Sc3NiAu2 (space group P4/mmm) by HSE03 → computed band gap 0.00 eV